Calculations on GaAlB$_{2}$P$_{4}$ (Amm2, no. 38) (-1% biaxial strain in the (001) plane) with revM06 yield a volume of 15.4 Å³ per atom.

With rVV10, we obtain for Sc$_{2}$In$_{2}$Se$_{5}$S (Cm, no. 8) a volume of 26.9 Å³ per atom.

Calculations on CdSiP$_{2}$ (I$\bar{4}$2d, no. 122) with LDA yield a volume of 20.6 Å³ per atom.

With PBEsol, we obtain for Hf2Ti2O (P4/mmm) (+2% uniaxial strain along [110]) a volume of 15.8 Å³ per atom.